Calculated properties

Within DFT (LDA), CaTlInBrCl3 (Cm) (remark: doubtful: it relaxed to a cell whose proportions differ from the given one's by over 8%) is found to have an orientationally averaged effective hole mass (harmonic average) of 1.461 mₑ.

half-Heusler TiIrAs (F4̄3m, cubic) (+0.5% biaxial strain in the (001) plane) was studied in PBE0, where its calculated direct gap Eg,dir equals 2.176 eV.